Relaxed structures from a DFT study of these cases:
- an O vacancy with added S near the interface of monoclinic HfO2(001) on amorphous SiO2
- an O vacancy near the interface of monoclinic HfO2(001) on amorphous SiO2

They can include metastable forms and reference structures, such as a clean host or a free molecule. Learned potentials proposed many of the starting structures, and made any amorphous part.

A periodic cell (Hf50O177SSi39, charge +2), relaxed in r2SCAN:
267
Lattice="11.4649 0 0 0.1224 11.5557 0 0 0 26.6217" pbc="T T T"
O 0.547 4.053 0.047
O 10.498 1.812 0.096
O 2.9 8.612 0.101
O 7.946 8.816 0.109
O 3.454 11.289 0.096
O 1.19 6.71 0.206
O 6.142 4.128 0.296
O 2.796 2.262 0.521
O 9.66 5.27 0.537
O 0.606 9.286 0.514
O 7.461 0.219 0.629
Hf 5.687 11.371 0.658
O 5.476 6.96 0.779
Hf 3.56 6.743 0.94
Hf 10.009 8.991 0.958
Hf 0.79 2.207 1.205
Hf 7.758 4.47 1.217
Hf 9.136 0.762 1.384
Hf 4.723 3.158 1.37
Hf 2.417 10.067 1.548
Hf 0.147 5.558 1.568
Hf 6.835 7.971 1.665
O 1.2 0.283 1.786
O 8.306 2.665 1.8
O 3.605 4.862 1.76
O 5.843 9.695 1.885
O 10.651 7.333 2.008
O 5.481 1.427 2.371
O 10.145 10.669 2.405
O 0.926 3.747 2.541
O 7.765 6.139 2.46
O 3.3 8.323 2.586
O 10.826 1.727 2.736
O 8.626 8.648 2.717
O 6.304 4.006 2.815
O 1.68 6.249 2.838
O 3.859 10.939 2.793
O 10.348 5.093 3.241
O 8.159 0.539 3.285
O 3.55 2.819 3.253
O 1.261 9.702 3.297
O 5.915 7.559 3.513
Hf 0.343 11.524 3.638
Hf 7.149 2.268 3.657
Hf 2.625 4.584 3.689
Hf 9.508 6.942 3.686
Hf 4.841 9.315 3.741
Hf 3.979 1.018 4.023
Hf 10.873 3.325 4.136
Hf 6.331 5.661 4.147
Hf 1.787 7.897 4.131
Hf 8.682 10.279 4.075
O 1.945 0.742 4.434
O 6.663 10.023 4.441
O 8.862 3.028 4.495
O 4.331 5.376 4.474
O 11.24 7.526 4.579
O 5.871 1.276 5.041
O 1.315 3.591 5.113
O 8.229 5.897 5.115
O 10.565 10.508 5.055
O 3.663 8.201 5.186
O 11.157 1.44 5.333
O 6.594 3.742 5.379
O 2.069 6.032 5.434
O 8.951 8.352 5.369
O 4.368 10.67 5.365
O 3.603 1.978 5.947
O 8.296 11.27 5.922
O 10.505 4.359 5.977
O 1.387 8.904 5.986
O 5.978 6.535 6.076
Hf 1.598 1.671 6.285
Hf 8.481 4.041 6.315
Hf 10.861 8.588 6.325
Hf 6.294 10.948 6.26
Hf 3.954 6.323 6.352
Hf 9.927 0.395 6.681
Hf 5.333 2.703 6.699
Hf 0.767 5.029 6.767
Hf 7.726 7.309 6.762
Hf 3.124 9.61 6.766
O 8.983 2.229 7.112
O 4.337 4.473 7.134
O 6.715 9.089 7.078
O 2.115 11.362 7.082
O 11.338 6.829 7.264
O 6.228 1.014 7.667
O 1.651 3.325 7.725
O 10.909 10.247 7.654
O 8.586 5.635 7.779
O 4.032 7.901 7.809
O 4.787 10.499 7.923
O 0.109 1.247 7.955
O 7.014 3.615 7.982
O 9.371 8.163 8.015
O 2.456 5.901 8.051
O 8.845 0.101 8.475
O 4.326 2.383 8.587
O 11.21 4.723 8.695
O 6.67 7.025 8.724
O 2.092 9.237 8.689
Hf 7.922 1.872 8.856
Hf 3.31 4.101 8.929
Hf 5.707 8.813 8.88
Hf 1.102 11.025 8.942
Hf 10.268 6.522 9.08
Hf 4.715 0.527 9.293
Hf 0.139 2.83 9.345
Hf 9.401 9.842 9.253
Hf 7.095 5.184 9.403
Hf 2.505 7.385 9.425
O 2.724 0.282 9.636
O 7.452 9.605 9.627
O 9.609 2.476 9.849
O 5.068 4.82 9.861
O 0.538 7.255 9.985
O 11.164 10.083 10.222
O 6.595 0.855 10.267
O 2.045 3.002 10.315
O 8.938 5.408 10.397
O 0.434 0.979 10.519
O 7.314 3.29 10.541
O 4.356 7.661 10.527
O 5.272 10.182 10.47
O 2.75 5.463 10.603
O 9.591 7.963 10.765
O 8.992 11.095 11.023
O 4.326 1.479 11.175
O 11.239 3.743 11.289
Hf 7.154 10.652 11.437
Hf 2.295 1.1 11.479
O 1.631 10.132 11.466
Hf 9.202 3.656 11.583
O 6.659 6.04 11.559
Hf 4.668 5.697 11.663
Hf 6.133 2.222 11.813
Hf 11.492 8.492 11.777
Hf 10.619 0.043 11.87
Hf 1.577 4.378 11.976
O 7.002 8.699 12.119
Hf 4.93 8.894 12.13
Hf 8.359 7.044 12.278
S 2.999 10.399 12.333
O 1.805 7.601 12.362
O 4.909 3.783 12.556
O 9.655 1.718 12.838
O 10.63 9.93 12.804
O 7.245 0.745 12.866
O 2.502 2.744 12.89
O 9.342 5.118 12.994
O 7.618 3.144 13.059
O 3.034 5.413 13.141
O 5.541 10.606 13.122
O 0.741 0.647 13.164
O 10.515 7.245 13.161
O 4.309 7.388 13.259
O 0.524 5.121 13.436
Si 2.71 6.974 13.539
Si 3.936 2.974 13.629
O 4.758 1.543 13.728
Si 8.259 1.78 13.687
Si 10.59 5.753 13.864
O 8.056 7.165 14.231
O 1.381 9.872 14.33
Si 5.071 0.027 14.369
Si 0.786 11.382 14.565
O 2.175 7.441 14.998
O 3.815 3.579 15.065
O 3.974 10.92 15.146
O 10.752 11.199 15.177
O 8.184 1.75 15.302
O 10.447 5.425 15.439
O 6.21 0.221 15.456
O 8.874 9.284 15.537
Si 1.471 8.809 15.554
O 1.609 0.471 15.723
Si 8.213 7.795 15.709
O 11.389 8.702 15.991
Si 10.27 9.896 16.057
Si 6.894 1.42 16.297
O 5.936 2.734 16.406
O 6.755 7.886 16.374
Si 2.909 11.083 16.355
Si 4.552 3.597 16.51
O 2.354 9.585 16.689
O 4.761 5.164 16.791
O 9.068 6.974 16.837
Si 10.279 5.913 16.991
O 3.477 2.942 17.502
O 0.188 6.61 17.48
O 3.446 0.285 17.602
O 4.581 7.742 17.629
O 10.137 10.389 17.564
O 7.197 0.834 17.764
Si 6.094 8.341 17.77
Si 4.199 6.187 17.929
O 6.352 9.927 17.85
O 10.011 4.762 18.142
O 2.619 6.038 18.089
Si 3.06 1.665 18.392
O 1.483 1.628 18.688
Si 1.199 6.432 18.728
Si 7.003 11.104 18.756
Si 10.009 10.622 19.147
O 6.667 7.705 19.161
O 4.959 5.705 19.265
O 10.686 0.409 19.518
O 8.415 10.722 19.46
Si 10.702 4.434 19.62
O 1.321 7.795 19.566
O 3.957 1.761 19.71
O 0.632 5.255 19.671
Si 0.361 1.493 19.859
O 11.034 2.888 19.895
O 5.866 11.369 19.865
O 10.713 9.404 19.952
Si 6.147 6.456 20.056
O 7.377 5.462 20.31
Si 0.716 8.956 20.49
O 1.777 10.193 20.457
Si 4.787 0.801 20.707
O 9.789 4.882 20.878
O 1.153 1.065 21.231
O 5.845 1.706 21.508
Si 8.332 5.008 21.534
O 5.488 6.839 21.497
O 3.64 0.033 21.587
Si 2.156 11.288 21.608
O 5.238 4.194 21.968
O 0.582 8.475 22.038
O 7.765 3.582 22.122
Si 6.262 2.997 22.36
Si 5.048 5.695 22.559
O 8.31 6.162 22.699
O 1.676 10.634 23.038
O 3.554 5.813 23.102
Si 0.751 9.319 23.406
O 6.074 2.472 23.895
O 6.007 5.8 23.862
Si 7.402 6.566 23.996
O 10.767 9.752 23.962
O 10.148 0.66 24.321
O 7.132 8.132 24.258
O 11.253 2.952 24.406
O 1.715 4.666 24.355
Si 3.23 5.148 24.55
O 8.278 10.396 24.504
O 3.544 1.395 24.584
O 1.36 8.395 24.591
O 10.712 5.466 24.757
Si 9.812 10.732 24.796
Si 4.821 2.403 24.889
O 4.136 3.855 24.942
Si 0.342 4.328 25.053
Si 11.103 1.58 25.194
O 8.143 5.986 25.33
Si 7.281 9.381 25.286
O 1.136 1.048 25.687
O 3.468 6.191 25.709
O 5.943 10.158 25.715
Si 9.691 6.178 25.778
Si 2.774 1.061 25.972
O 10.148 7.688 26.012
Si 1.401 8.193 26.185
O 5.228 1.792 26.364
O 9.981 10.741 26.422

A periodic cell (Hf50O177SSi39, charge +1, net moment 1 μB), relaxed in r2SCAN:
267
Lattice="11.4649 0 0 0.1224 11.5557 0 0 0 26.6217" pbc="T T T"
O 10.518 1.852 0.114
O 0.545 4.092 0.062
O 2.945 8.645 0.141
O 7.979 8.821 0.088
O 3.48 11.332 0.076
O 1.215 6.745 0.236
O 6.222 4.152 0.269
O 2.834 2.311 0.494
O 9.687 5.346 0.506
O 0.647 9.336 0.541
O 7.514 0.259 0.623
Hf 5.746 11.413 0.613
O 5.5 7.002 0.813
Hf 3.582 6.785 1.014
Hf 10.045 9.041 0.974
Hf 0.825 2.265 1.21
Hf 7.811 4.525 1.222
Hf 4.782 3.196 1.326
Hf 9.178 0.811 1.406
Hf 0.175 5.607 1.578
Hf 2.469 10.135 1.56
Hf 6.873 8.024 1.667
O 1.246 0.349 1.777
O 8.363 2.72 1.795
O 3.673 4.887 1.753
O 5.888 9.762 1.865
O 10.689 7.391 2.007
O 5.537 1.487 2.329
O 10.194 10.727 2.422
O 0.973 3.811 2.533
O 7.814 6.208 2.453
O 3.357 8.405 2.604
O 10.873 1.791 2.74
O 8.668 8.72 2.727
O 6.356 4.075 2.797
O 1.768 6.32 2.792
O 3.908 11.014 2.788
O 3.615 2.885 3.221
O 10.397 5.17 3.243
O 8.213 0.61 3.305
O 1.306 9.787 3.285
O 5.975 7.651 3.514
Hf 0.281 0.052 3.653
Hf 7.209 2.353 3.657
Hf 2.703 4.656 3.669
Hf 9.563 7.025 3.708
Hf 4.908 9.408 3.74
Hf 4.046 1.101 4.011
Hf 10.927 3.399 4.137
Hf 6.394 5.741 4.142
Hf 1.842 7.981 4.123
Hf 8.746 10.35 4.102
O 2.004 0.847 4.406
O 4.391 5.483 4.438
O 6.729 10.106 4.446
O 8.914 3.123 4.47
O 11.296 7.621 4.574
O 5.942 1.373 5.03
O 1.377 3.702 5.072
O 8.29 5.99 5.1
O 10.631 10.609 5.081
O 3.722 8.318 5.169
O 11.211 1.53 5.338
O 6.658 3.848 5.357
O 2.137 6.156 5.379
O 9.028 8.453 5.392
O 4.445 10.784 5.355
O 3.671 2.103 5.899
O 1.445 9.046 5.928
O 10.568 4.433 5.964
O 6.039 6.659 6.049
O 8.366 11.319 5.968
Hf 1.664 1.817 6.259
Hf 8.545 4.124 6.311
Hf 4.009 6.468 6.328
Hf 10.933 8.715 6.343
Hf 6.362 11.026 6.276
Hf 9.979 0.485 6.723
Hf 5.396 2.815 6.68
Hf 0.842 5.17 6.726
Hf 3.178 9.739 6.742
Hf 7.773 7.42 6.773
O 8.979 2.259 7.047
O 4.432 4.605 7.057
O 6.792 9.203 7.101
O 2.198 11.524 7.052
O 11.407 6.976 7.237
O 1.711 3.462 7.649
O 6.308 1.119 7.66
O 8.654 5.739 7.729
O 10.983 10.342 7.724
O 4.09 8.054 7.772
O 0.174 1.375 7.936
O 4.879 10.609 7.943
O 7.091 3.712 7.96
O 2.528 6.044 7.975
O 9.428 8.286 8.107
O 4.372 2.514 8.539
O 2.084 9.403 8.532
O 8.981 0.194 8.62
O 11.287 4.893 8.587
O 6.759 7.153 8.677
Hf 7.988 1.981 8.884
Hf 3.452 4.357 8.869
Hf 5.766 8.909 8.941
Hf 1.156 11.201 8.882
Hf 10.347 6.642 9.091
Hf 4.898 0.676 9.253
Hf 0.173 3.043 9.255
Hf 7.228 5.311 9.365
Hf 2.576 7.633 9.424
Hf 9.493 9.903 9.433
O 2.837 0.348 9.615
O 9.664 2.79 9.621
O 5.211 5.044 9.743
O 7.482 9.665 9.762
O 0.596 7.278 10.006
O 2.092 3.347 10.173
O 6.739 0.94 10.292
O 9.05 5.574 10.33
O 4.496 7.891 10.39
O 11.39 10.256 10.37
O 0.509 1.209 10.54
O 2.956 5.696 10.519
O 7.389 3.446 10.554
O 5.193 10.328 10.573
O 9.818 8.095 10.934
O 4.498 1.694 11.041
O 11.309 4.003 11.143
O 2.213 8.94 11.113
Hf 2.541 1.626 11.155
O 9.095 10.937 11.244
Hf 9.263 3.792 11.533
O 6.833 6.272 11.5
Hf 4.837 5.995 11.552
Hf 7.101 10.572 11.641
Hf 10.666 0.175 11.813
Hf 6.317 2.312 11.911
Hf 1.569 4.702 11.92
Hf 0.291 8.326 11.896
Hf 3.938 9.419 11.941
O 9.619 1.886 12.169
O 5.195 4.043 12.392
O 1.571 6.719 12.376
Hf 8.454 7.167 12.453
O 7.458 8.885 12.483
O 2.634 3.042 12.72
S 2.192 11.299 12.653
O 7.333 0.664 12.901
O 4.159 7.627 12.91
O 9.419 5.153 13.006
O 7.841 3.055 13.127
O 11.117 10.089 13.106
O 5.149 10.772 13.113
O 3.388 5.357 13.159
O 10.652 7.208 13.343
O 4.869 1.931 13.54
Si 4.014 3.575 13.466
Si 2.751 6.941 13.536
Si 8.528 1.594 13.645
O 0.51 4.778 13.585
O 1.904 8.617 13.692
Si 10.676 5.638 13.948
O 9.973 0.611 13.956
Si 4.768 0.414 14.198
O 8.053 6.936 14.412
Si 10.893 10.883 14.543
O 3.229 0.269 14.757
O 3.946 3.745 15.031
O 2.557 6.914 15.183
O 8.049 1.644 15.252
Si 1.811 8.373 15.32
O 0.809 11.317 15.277
O 5.753 0.367 15.455
O 10.498 5.323 15.525
O 9.916 10.11 15.507
Si 2.331 11.15 15.846
O 0.317 8.315 15.898
Si 8.028 7.013 16.014
O 2.631 9.571 16.029
Si 6.75 1.423 16.211
O 5.919 2.803 16.514
Si 4.505 3.61 16.53
O 6.594 7.527 16.51
Si 10.423 8.954 16.528
O 9.158 8.018 16.603
O 8.428 5.679 16.887
O 4.592 5.13 17.041
Si 10.009 5.34 17.078
O 2.477 0.316 17.226
O 3.343 2.834 17.336
O 7.105 0.721 17.628
O 4.332 7.752 17.626
O 6.259 9.824 17.705
O 11.041 6.414 17.778
Si 5.886 8.253 17.758
O 10.779 9.675 17.904
O 2.263 6.106 18.02
Si 3.874 6.223 18
O 10.11 4.069 18.11
Si 2.792 1.586 18.175
Si 7.033 10.966 18.575
Si 0.846 6.268 18.792
O 1.383 1.929 18.859
O 8.525 10.53 19.07
O 3.937 1.193 19.215
O 6.39 7.745 19.221
Si 10.136 10.419 19.193
O 10.75 0.293 19.324
O 4.515 5.893 19.453
Si 10.618 4.114 19.685
O 0.537 4.968 19.704
O 0.918 7.604 19.668
Si 0.311 1.38 19.944
O 6.085 11.229 19.867
Si 5.866 6.501 20.106
O 7.082 5.449 20.224
O 10.872 2.658 20.317
O 10.61 9.488 20.432
Si 4.786 0.619 20.455
O 1.801 9.912 20.479
O 9.553 4.833 20.664
Si 0.609 8.807 20.663
O 1.154 0.799 21.209
O 5.569 1.823 21.184
Si 8.124 4.977 21.373
O 3.812 11.428 21.417
Si 2.226 11.07 21.549
O 5.412 6.902 21.612
O 7.584 3.534 21.939
O 5.087 4.247 21.987
Si 6.072 2.975 22.181
O 0.623 8.305 22.197
Si 4.991 5.731 22.645
O 8.202 6.115 22.557
O 1.829 10.492 23.03
O 3.519 5.891 23.22
Si 0.838 9.259 23.477
O 5.954 2.334 23.679
O 6.013 5.788 23.901
Si 7.415 6.561 23.922
O 10.891 9.805 24.015
O 7.159 8.132 24.209
O 10.157 0.691 24.33
O 11.194 3.006 24.428
O 1.776 4.55 24.404
O 8.361 10.362 24.477
O 3.506 1.416 24.556
Si 3.25 5.132 24.628
O 1.437 8.357 24.66
Si 4.82 2.376 24.811
O 10.822 5.561 24.751
Si 9.873 10.749 24.81
O 4.228 3.865 24.927
Si 0.36 4.352 25.068
Si 11.097 1.623 25.207
O 8.243 6.014 25.21
Si 7.331 9.373 25.252
O 1.139 1.1 25.681
Si 9.752 6.249 25.744
O 6.01 10.186 25.676
O 3.471 6.142 25.811
Si 2.776 1.098 25.965
O 10.193 7.76 26.004
Si 1.444 8.225 26.248
O 5.281 1.803 26.282
O 10.018 10.78 26.435

A periodic cell (Hf50O177SSi39, charge +2), relaxed in r2SCAN:
267
Lattice="11.4649 0 0 0.1224 11.5557 0 0 0 26.6217" pbc="T T T"
O 10.525 1.846 0.124
O 0.553 4.086 0.066
O 2.956 8.639 0.138
O 7.986 8.812 0.083
O 3.487 11.328 0.079
O 1.23 6.739 0.244
O 6.228 4.141 0.272
O 2.843 2.308 0.491
O 9.687 5.34 0.501
O 0.656 9.329 0.541
O 7.522 0.255 0.622
Hf 5.755 11.404 0.593
O 5.516 6.995 0.803
Hf 3.598 6.778 0.999
Hf 10.053 9.032 0.969
Hf 0.834 2.258 1.214
Hf 7.817 4.518 1.224
Hf 4.783 3.186 1.315
Hf 9.184 0.803 1.408
Hf 0.179 5.6 1.576
Hf 2.475 10.127 1.557
Hf 6.88 8.023 1.663
O 1.258 0.345 1.789
O 8.37 2.715 1.805
O 3.684 4.886 1.76
O 5.89 9.758 1.863
O 10.697 7.384 2.013
O 5.54 1.486 2.328
O 10.2 10.721 2.429
O 0.975 3.806 2.538
O 7.82 6.204 2.455
O 3.36 8.395 2.604
O 8.673 8.715 2.728
O 10.885 1.782 2.756
O 6.361 4.071 2.801
O 1.763 6.309 2.807
O 3.907 11.005 2.797
O 3.6 2.869 3.208
O 10.395 5.159 3.244
O 8.213 0.601 3.307
O 1.306 9.774 3.283
O 5.975 7.642 3.511
Hf 0.29 0.039 3.657
Hf 7.214 2.346 3.651
Hf 2.707 4.646 3.666
Hf 9.569 7.017 3.704
Hf 4.913 9.401 3.736
Hf 4.048 1.096 4.003
Hf 10.934 3.394 4.139
Hf 6.397 5.737 4.135
Hf 1.848 7.974 4.118
Hf 8.753 10.345 4.1
O 2.009 0.825 4.433
O 8.921 3.108 4.484
O 4.394 5.469 4.451
O 6.735 10.101 4.451
O 11.301 7.609 4.586
O 5.943 1.366 5.032
O 1.38 3.696 5.081
O 8.29 5.983 5.104
O 10.634 10.604 5.092
O 3.724 8.31 5.172
O 11.223 1.527 5.372
O 6.662 3.841 5.362
O 2.141 6.153 5.397
O 9.033 8.448 5.396
O 4.448 10.777 5.361
O 3.673 2.117 5.886
O 1.449 9.06 5.925
O 10.571 4.439 5.969
O 6.042 6.659 6.047
O 8.373 11.322 5.975
Hf 1.677 1.811 6.27
Hf 8.549 4.119 6.307
Hf 4.016 6.463 6.325
Hf 10.942 8.711 6.338
Hf 6.367 11.028 6.269
Hf 9.985 0.479 6.733
Hf 5.397 2.808 6.671
Hf 0.844 5.165 6.724
Hf 3.183 9.736 6.737
Hf 7.777 7.414 6.763
O 8.996 2.261 7.069
O 4.442 4.605 7.077
O 6.793 9.199 7.1
O 2.23 11.534 7.105
O 11.421 6.977 7.257
O 6.308 1.123 7.666
O 1.708 3.463 7.662
O 8.662 5.739 7.735
O 10.987 10.336 7.738
O 4.088 8.055 7.775
O 4.88 10.611 7.949
O 0.185 1.357 7.999
O 7.095 3.709 7.967
O 2.534 6.042 8
O 9.427 8.279 8.11
O 4.334 2.488 8.517
O 2.074 9.381 8.534
O 8.978 0.191 8.631
O 11.286 4.885 8.601
O 6.749 7.144 8.673
Hf 7.99 1.979 8.884
Hf 3.455 4.345 8.871
Hf 5.772 8.907 8.92
Hf 1.171 11.178 8.908
Hf 10.35 6.641 9.087
Hf 4.891 0.678 9.252
Hf 0.171 3.045 9.269
Hf 7.231 5.311 9.356
Hf 2.579 7.624 9.418
Hf 9.493 9.895 9.42
O 2.837 0.284 9.729
O 9.67 2.772 9.652
O 5.214 5.022 9.763
O 7.482 9.658 9.752
O 0.605 7.282 10.03
O 2.091 3.332 10.189
O 6.722 0.947 10.296
O 9.049 5.582 10.335
O 4.491 7.88 10.394
O 11.373 10.265 10.389
O 2.96 5.68 10.546
O 7.391 3.46 10.563
O 5.2 10.323 10.57
O 0.543 1.186 10.66
O 9.824 8.108 10.936
O 4.492 1.767 11.011
O 2.22 9.014 11.135
Hf 2.545 1.648 11.19
O 11.304 4.006 11.162
O 9.065 10.933 11.239
Hf 9.252 3.808 11.543
O 6.831 6.273 11.501
Hf 4.848 5.981 11.557
Hf 7.088 10.566 11.623
Hf 10.59 0.204 11.809
Hf 6.301 2.341 11.902
Hf 1.551 4.722 11.923
Hf 0.295 8.348 11.881
Hf 3.977 9.368 11.918
O 9.543 1.894 12.173
O 1.591 6.745 12.384
Hf 8.454 7.175 12.446
O 5.177 4.063 12.451
O 7.447 8.881 12.468
O 2.61 3.058 12.744
O 7.278 0.673 12.908
O 4.167 7.603 12.926
S 2.441 11.321 12.908
O 9.424 5.172 13.011
O 11.196 10.194 13.102
O 5.231 10.705 13.122
O 7.801 3.079 13.163
O 3.367 5.35 13.232
O 10.657 7.242 13.337
O 4.871 1.902 13.502
Si 3.952 3.662 13.502
O 0.513 4.818 13.596
Si 2.748 6.959 13.565
Si 8.458 1.61 13.668
O 1.91 8.632 13.718
O 9.91 0.644 13.977
Si 10.674 5.673 13.954
Si 4.872 0.407 14.113
O 3.111 0.172 14.411
O 8.061 6.954 14.405
Si 10.866 10.936 14.542
O 3.855 3.594 15.077
O 2.575 6.948 15.217
O 7.938 1.605 15.262
Si 1.808 8.393 15.343
O 0.768 11.427 15.292
O 5.583 0.391 15.529
O 10.496 5.366 15.527
O 9.925 10.102 15.479
Si 2.28 11.198 15.795
O 0.321 8.331 15.918
Si 8.016 7.032 16.007
O 2.594 9.647 16.034
Si 6.663 1.43 16.256
O 6.577 7.548 16.483
Si 10.414 8.964 16.533
O 5.879 2.831 16.553
Si 4.479 3.663 16.562
O 9.141 8.043 16.604
O 2.728 0.571 16.91
O 4.577 5.229 16.896
O 8.419 5.701 16.882
Si 10.001 5.37 17.079
O 3.377 3.017 17.55
O 4.312 7.798 17.61
O 7.042 0.723 17.656
Si 5.876 8.264 17.743
O 6.238 9.835 17.696
O 11.026 6.447 17.784
Si 3.867 6.256 17.943
O 10.775 9.711 17.891
O 2.257 6.132 17.981
O 10.116 4.084 18.087
Si 2.846 1.63 18.153
Si 7.011 10.951 18.595
O 1.37 1.744 18.751
Si 0.851 6.286 18.777
O 8.507 10.509 19.056
O 3.935 1.074 19.167
O 6.39 7.734 19.191
Si 10.113 10.399 19.206
O 10.705 0.275 19.378
O 4.543 5.857 19.361
Si 10.635 4.118 19.661
O 0.551 4.976 19.675
O 0.944 7.611 19.662
Si 0.318 1.343 19.925
O 6.089 11.188 19.906
Si 5.868 6.477 20.062
O 7.093 5.439 20.193
O 10.935 2.661 20.261
O 10.588 9.438 20.417
Si 4.78 0.587 20.456
O 1.773 9.927 20.476
O 9.561 4.804 20.648
Si 0.603 8.8 20.666
O 5.539 1.832 21.135
O 1.174 0.816 21.2
Si 8.126 4.96 21.349
O 3.808 11.418 21.429
O 5.382 6.879 21.556
Si 2.22 11.071 21.555
O 7.572 3.52 21.909
O 5.077 4.24 21.964
Si 6.059 2.965 22.151
O 0.624 8.3 22.198
O 8.207 6.102 22.528
Si 4.984 5.725 22.617
O 1.818 10.492 23.031
O 3.519 5.883 23.211
Si 0.837 9.252 23.481
O 5.94 2.307 23.642
O 6.017 5.795 23.863
Si 7.427 6.553 23.897
O 10.889 9.793 24.021
O 7.178 8.124 24.193
O 10.165 0.684 24.335
O 11.196 3 24.435
O 1.79 4.527 24.409
O 8.364 10.361 24.479
O 3.503 1.408 24.551
Si 3.263 5.119 24.618
O 1.442 8.349 24.66
Si 4.824 2.361 24.792
O 10.841 5.559 24.753
Si 9.877 10.744 24.814
O 4.249 3.857 24.911
Si 0.372 4.343 25.07
Si 11.101 1.618 25.214
O 8.255 6.002 25.183
Si 7.34 9.359 25.243
O 1.143 1.095 25.692
Si 9.757 6.239 25.735
O 6.016 10.169 25.669
O 3.483 6.127 25.805
Si 2.781 1.093 25.963
O 10.2 7.748 26.008
Si 1.453 8.217 26.248
O 5.29 1.792 26.266
O 10.022 10.774 26.44
